DFT results

[hybrid DFT (HSE06)] Hf6Si2P in P31m, neutral silicon monovacancy, 54-atom cell, from the pure elements (remark: doubtful: it includes the strain energy of another functional's geometry): E_f = 4.16 eV
[DFT (r2SCAN)] MgS2O7 in P-1, V substituting for S (4-fold site), 1 in 8: computed largest eigenvalue gap in the neighborhood of the Fermi level = 3.168 eV, computed E_gap (HOMO-LUMO) = 0.702 eV
[r²SCAN+rVV10] MnVP2O8F2 in P-1, neutral phosphorus monovacancy, 28-atom cell, from the pure elements (remark: doubtful): E_f = 11.90 eV
[TASK] Ag2SnSTe2 in Cmc21, (100) surface plane, 6.6 Å film: ionization potential (IP) = 5.43 eV
[TM] Hf6Zr2Mn in P-62m, neutral Hf vacancy (14-fold site), 27-atom cell: DOS near EF (about ±0.4 eV) = 1.210 states/eV per atom
[TM] Ca2SnO4 in Pbam, vanadium dopant on a calcium site, 1 in 8 (remark: doubtful: it includes the strain energy of another functional's geometry): substitutional energy = 3.32 eV
[DFT (r2SCAN)] Zr3Ir2RhAl3 in P31m, neutral interstitial carbon, 27-atom cell: maximum host-atom displacement Δr_max = 0.238 Å
[MACE-MPA-0 (machine-learned potential)] Zr3SnO8 in I-42m: heat of formation = -3.04 eV atom⁻¹
[DFT (LDA)] TaNiGe in Pnma, (010) surface plane, 7.5 Å film: DOS near EF (about ±0.2 eV) = 0.823 states/eV per atom
[WC] BaCaPt in P4/nmm: computed energy band gap = 0.00 eV
[DFT (PBEsol)] Sr2NbN3 in C2/c, phosphorus dopant on a nitrogen site (site 3 of 4), 1 in 12: substitutional energy = 0.71 eV
[DFT (r2SCAN)] Co4Cu in I4/m, (110) surface plane, 11.7 Å film: surface energy = 2.73 J/m2
[DFT (PBEsol)] Ag3In4Sn in P3m1 (remark: doubtful): DOS near EF (about ±0.4 eV) = 0.367 states/eV per atom
[vdW-DF2] FePO4 in C2221, cobalt dopant on an iron site, 1 in 4 (remark: not the ground state): total spin magnetic moment of the cell = 19 Bohr magnetons, largest on-site spin moment = 3.939 Bohr magnetons
[DFT (PBEsol)] FePd2Cu in I4/mmm (remark: without LO-TO splitting): highest optical phonon frequency at Γ = 239 cm^-1
[SOGGA11] Sr2NiGe2 in C2/m, neutral Sr vacancy (8-fold site), 30-atom cell: DOS near EF (about ±0.4 eV) = 0.646 states/eV per atom
[DFT (r2SCAN)] Ti3Fe8Pt in P3m1, neutral Ti vacancy (next to 12 Fe and 4 Ti), 36-atom cell (remark: doubtful): average outward movement of the atoms coordinating the defect site = -0.021 Å, maximum host-atom displacement Δr_max = 0.116 Å
[DFT (LDA)] Ti2Ni3Cu in P-3m1, (11-20) surface, 4.1 Å film: surface energy = 2.18 J/m2
[HISS] CsReF6 in R-3, (11-20) surface, 12.1 Å film: largest on-site spin moment = 1.178 Bohr magnetons
[DFT (LDA)] SrTiF6 in R-3m: conduction-band effective mass = 4.24 m0
[DFT (r2SCAN)] MgSeO4 in I-4, (100) surface plane, 10.8 Å film: ionization potential (IP) = 8.85 eV
[BLYP] titanite-type CaGe2O5 in C2/c, niobium dopant on a germanium site (6-fold site), 1 in 8: total spin magnetic moment of the cell = 0.944 Bohr magnetons, largest on-site spin moment = 0.737 Bohr magnetons
[DFT (PBEsol)] BaZn2Sb2 in P-3m1, (11-20) surface plane, 6.8 Å film: surface energy = 0.47 J/m2
[DFT (LDA)] V3S4 in P63/m, chlorine dopant on a sulfur site (4-fold site), 1 in 16: DOS near EF (about ±0.4 eV) = 0.556 states/eV per atom
[MS1] ordered LiAl0.5Ga0.5Te0.5Se1.5 in P1: computed energy band gap = 2.67 eV
[hybrid DFT (HSE06)] V5S8 in C2/m, In substituting for V (site 3 of 3), 1 in 10 (remark: doubtful: the cells may be in different spin or electronic states, so their differences needn't come from the stated change): DOS near EF (about ±0.4 eV) = 0.040 states/eV per atom
[HSE06+D3(BJ)] ordered HfSe1.8Te0.2 in P3m1, chlorine dopant on a selenium site (site 1 of 9), 1 in 27: DOS near EF (about ±0.4 eV) = 0.181 states/eV per atom
[hybrid DFT (HSE06)] YHf2N3 in P-3m1, (11-20) surface, 9.7 Å film (remark: doubtful: it includes the strain energy of another functional's geometry): surface energy = 2.66 J/m2
[PET-OMat-S (machine-learned potential)] Pt3Se4Te2, neutral tellurium monovacancy (site 2 of 2) in a sheet, 27-atom cell, from the pure elements: E_f = 1.77 eV
[vdW-DF3-opt2] Nb3MoCN2 in Immm, (100) surface plane, 10.9 Å film: vacuum work function = 3.80 eV
[HISS] UB2O6, neutral O vacancy (next to 1 U) in a sheet, 27-atom cell (remark: doubtful): EA = 4.51 eV
[hybrid DFT (HSE06)] MoSiGe in P3212: median photon energy of the optical transitions = 3.309 eV